| Compound | Method | Remark | Log10 of an upper bound on the rate constant in s⁻¹ (300 °C, in 100 Pa of N2) |
|---|---|---|---|
| gas-phase reaction CHCCHCCO → CHCCHC + CO | a collision-limit estimate on ωB97M(2)//PBE0-D3(BJ) with Lindemann falloff | not checked against measurements; a species has a lower, rearranged form; the products need a change of spin | -17.3 |
| the gas-phase reaction Ru(PF3)5 → Ru(PF3)4 + PF3 | a collision-limit estimate on ωB97M(2)//PBE0-D3(BJ) with Lindemann falloff | not checked against measurements | 2.5 |
| gas-phase reaction NbCp(CO)4 → NbCp(CO)3 + CO | a collision-limit estimate on r2SCAN-D4//PBE0-D3(BJ) with Lindemann falloff | not checked against measurements; a ground state's spin is unsure; the products need a change of spin | -0.1 |